Computed values

wurtzite-type Al0.67Sc0.33N doped with zinc on 2.08% of the cation sites and oxygen on 2.08% of the anion sites, zero external stress, single Al31Sc16ZnN47O SQS cell, lowest-lying free (unconstrained) switching path found, 48-f.u. cell; PBEsol (remark: not checked against measurements); switching barrier: 55.8 meV per formula unit
amorphous In-Zn oxide (In:Zn = 1:3), Zn atom (bonded to 5 O; 3.36 Å from the defect) at an O vacancy holding two H (charge 0; as two H on metals; the missing O was bonded to 3 In and 1 Zn; nearest metals In at 1.7 Å, Zn at 2.3 Å, In at 2.4 Å, In at 2.7 Å and In at 3.6 Å); r²SCAN (remark: such values missed their lab check; a learned potential made the glass); quadrupole coupling C_Q of ⁶⁷Zn: 23.9 MHz; field-gradient asymmetry η: 0.46
amorphous Ga-Zn mixed oxide with a molar Ga-to-Zn ratio of 1:2, O atom (bonded to 1 Ga and 3 Zn; 2.98 Å from the defect) at an O vacancy holding two H (charge 0; as two H on metals; the missing O was bonded to 2 Ga and 1 Zn; nearest metals Zn at 1.7 Å, Ga at 2.3 Å, Ga at 2.3 Å, Zn at 3.4 Å and Ga at 3.4 Å); r²SCAN (remark: not checked against measurements; a learned potential made the glass; with the core hole its sign may differ); initial-state O 1s binding-energy shift (relative to its element's mean in the defect-free film): 0.29 eV; initial-state O 1s binding-energy shift (relative to the same atom without the defect): -0.13 eV
Si–Cl bond-breaking reaction of Si(SiH3)3–Cl, a cluster model for Si following halogen-based etching, with HF2⁻(aq), extra explicit waters: 6, etchant: 1 M, mechanism: associative; ωB97M-V/C-PCM//B3LYP-D4 (remark: this method missed its lab check; the change with temperature is unreliable; rough, as its top isn't a saddle); log10 of the Eyring rate per bond in s⁻¹ (80 °C, 1 mol/L of etchant): 3.5
reactant adduct in the vapor-phase protolysis step In(OH)2F + H2O → In(OH)3 + HF, 2S+1 = 1; ωB97X-D3(BJ); H-F distance (bond that the reaction forms): 2.41 Å; H-F Mayer bond order (bond that the reaction forms): 0.02
amorphous Ga-Zn mixed oxide with a molar Ga-to-Zn ratio of 1:1, O atom (neighbours Ga at 1.83 Å (which has 4 O), Ga at 1.87 Å (4 O), Ga at 2.18 Å (6 O); 2.01 Å from the defect) at an O vacancy (charge +2; the missing O was bonded to 2 Ga and 1 Zn; nearest metals Zn at 1.6 Å, Ga at 2.2 Å, Ga at 2.6 Å, Zn at 3.2 Å and Ga at 3.3 Å), 1 eV broadening, energies calibrated against the measured ZnO peak; r²SCAN with a full core hole (remark: such values missed their lab check; a learned potential made the glass; includes a lasting rearrangement of the glass); onset of the O K-edge absorption (where the cross-section reaches 0.25 Mb): 532.27 eV; centroid of the O K-edge absorption (over 528 to 548 eV): 538.46 eV; peak energy of the O K-edge absorption (1st of 2 peaks): 535.8 eV; peak energy of the O K-edge absorption (2nd of 2 peaks): 537.9 eV
cubic SrTiO3 (Pm-3m) with Ge on 12.5% of the Ti sites (2.1×10²¹ cm⁻³), periodic array of neutral dopants, at the undoped r2SCAN lattice, no spin-orbit coupling; LAK on r²SCAN geometries (remark: not checked against measurements); shift on doping of the lowest level into which the conduction band edge splits: -26.846 eV; spectral weight of the lowest level into which the conduction band edge splits: 8 %; shift on doping of the second-lowest level into which the conduction band edge splits: 0.058 eV; spectral weight of the second-lowest level into which the conduction band edge splits: 68 %; shift on doping of the third-lowest level into which the conduction band edge splits: 0.431 eV; spectral weight of the third-lowest level into which the conduction band edge splits: 22 %
diffusion of the interstitial B along the Σ5 (310)[001] symmetric tilt grain boundary in fluorite CoSi2; r²SCAN (remark: not checked against measurements; a path might leave an antisite behind; the defect's lowest form includes an antisite, and might come apart; some host atoms leave their sites in the lowest form); migration barrier in the easiest direction minus the bulk's: -0.66 eV; migration barrier in the easiest direction minus the bulk's, plus the segregation energy: -1.74 eV
amorphous Ga-Zn oxide (Ga:Zn = 1:5), Ga atom (bonded to 4 O; 3.83 Å from the defect) at interstitial H (charge +1; as a hydroxyl; nearest metals Zn at 2.4 Å, Zn at 2.5 Å, Zn at 2.6 Å, Zn at 2.8 Å and Zn at 2.8 Å); LAK on r²SCAN geometries (remark: such values missed their lab check; a learned potential made the glass; the sign means little, as η is near 1); quadrupole coupling C_Q of ⁷¹Ga: -17.3 MHz
monoclinic Ga2O3, Li–vacancy defect pair (Li_Ga–V_O), O site: 3-fold Ga coordination, mean distance 1.91 Å, Ga site: 6-fold O coordination, mean distance 2.00 Å, net moment 1 μB (q = -1) and 0 μB (q = -2), metastable geometry for q = -2; HISS (remark: one charge is never the lowest (negative U); one vibration describes it poorly; the host also self-traps holes; such barriers missed their lab check, and real ones can be far lower); classical capture barrier from the configuration-coordinate curves (hole capture at charge -2): 1.07 eV; Marcus capture barrier (hole capture at charge -2): 0.79 eV
hydroxylated α-cristobalite SiO2(101) (single silanols, 4.9 OH/nm²), band of the Hf-O stretch of OH bonded to Hf (one mode per cell) at the reacting site before the step Hf-O-H* + Ti(OMe)4 → Hf-O-Ti(OMe)3* + MeOH (earlier: HfCl4 binds at O-H and loses Cl as HCl, then H2O replaces the grafted group's Cl with OH, releasing HCl (three times)), supercell cross-section 1.6 nm²; rev-vdW-DF2 (remark: not checked against measurements; less sure, as it couples to atoms that were held); infrared intensity (per cell, field normal to the surface): 96 km/mol
amorphous In-Ga-Zn oxide (In:Ga:Zn = 1:3:6), O atom (neighbours Ga at 1.90 Å (which has 4 O), Zn at 1.99 Å (4 O), Zn at 2.07 Å (4 O), Zn at 2.10 Å (4 O); 2.2 Å from the defect) at an O vacancy (charge +2; the missing O was bonded to 2 Ga and 1 Zn; nearest metals Ga at 2.0 Å, Zn at 2.5 Å, Zn at 3.1 Å, Ga at 3.2 Å and Zn at 3.4 Å); r²SCAN with half a core hole (remark: such values missed their lab check; a learned potential made the glass; includes a lasting rearrangement of the glass); shift of the onset of the O K-edge absorption (relative to the same atom without the defect): 0.33 eV; shift of the centroid of the O K-edge absorption (relative to the same atom without the defect): -0.40 eV
gas-phase DEA channel Mo(CO)3(NH3) + e⁻ → Mo(CO)2(NH3)⁻ + CO; CCSD(T)//ωB97X-D3(BJ) (remark: not checked against measurements); thermochemical threshold energy at 0 K: 1.70 eV
Al(CH3)3Cl* + WO2Cl* → Al(CH3)2Cl* + WO2(CH3)Cl* on W(110); RPBE//rev-vdW-DF2 (remark: a bond is so stretched that an adsorbate may be little more than its pieces; only an estimate, as no saddle converged); activation barrier from the separately adsorbed reactants: 1.41 eV
MoSi2 [I4/mmm], (001) cleavage with Re replacing Mo atoms at the fracture plane, C11b-type structure, Re coverage 2.44 nm⁻² (1 per 4 in-plane primitive cells), neutral supercell, cut across a 1.33 Å interplanar gap, both faces Si-terminated; r²SCAN; traction (at a rigid opening of 2.2 Å): 4.64 GPa
β-Si3N4, Si–Si defect pair (Si_N–Si_N), charge -1, spin 1/2, on the N site with 3 Si at a mean 1.73 Å and the N site with 3 Si at a mean 1.73 Å, about C1 symmetry, nucleus: Si with 4 N at 1.73 to 1.74 Å, 5.29 Å from the atom with the most spin; HSE06 (remark: this charge is never the stable one; the isotropic part lacks core polarization); isotropic ²⁹Si hyperfine coupling a: -32.0 MHz; axial ²⁹Si hyperfine coupling b (A∥ = a + 2b): -1.72 MHz